Crystal, Symmetry, System, Theory, Average outward relaxation of the first-neighbor shell around the defect [angstrom], Greatest distance moved by any host atom [angstrom]
Mn3Fe3Ga2, #47, "Vac_Fe^{×} defect (site 2 of 3), simulation box of 32 atoms", DFT-PBEsol, -0.023, 0.078